Computed values

Compound, Space group, Case, Method, Remark, "Local magnetic moment on the Ba atom in charge state +2, within its PAW sphere [μ_B]"
Al7BN8, Cm, "Ba on B's site, an ordered alloy", r²SCAN, this charge state isn't settled, 0.06